First-principles data

According to r²SCAN + Boltzmann transport with a constant relaxation time, C40 vanadium disilicide (r2SCAN structure) (remark: this method missed its lab check on Hall coefficients for a constant mean free path) has a low-field Hall coefficient R0 for H ∥ a at T = 295 K of -3.40 ×10⁻¹⁰ m³/C, an ordinary Hall coefficient R0 in the low-field limit (T = 295 K, H ∥ c, negative for electrons) of 1.53 ×10⁻¹⁰ m³/C and an ordinary Hall effect (OHE) coefficient averaged over orientations at 295 K (weak field, negative for electrons) of -1.75 ×10⁻¹⁰ m³/C. According to GGA-PBEsol, the solute W on the (111) surface of Cu (Fm-3m) (unreconstructed, with the B step (close-packed, with a triangular microfacet), on the vicinal (332) surface with terraces 11.7 Å wide, one W per 7.6 Å of step) (remark: not checked against measurements) has a step-edge binding energy Eb (most favourable terrace site to most favourable step site, positive for attraction to the step) of 0.54 eV, a step energy change Δβ per unit length (W moved from terrace to step) of -72 meV/Å, a log10 of the step-to-terrace site occupancy ratio (most stable site of each, dilute Boltzmann estimate at 25 °C) of 9.2, a log10 of the step-to-terrace site occupancy ratio (most stable site of each, dilute Boltzmann estimate at 200 °C) of 5.8 and a log10 of the step-to-terrace site occupancy ratio (most stable site of each, dilute Boltzmann estimate at 400 °C) of 4.1.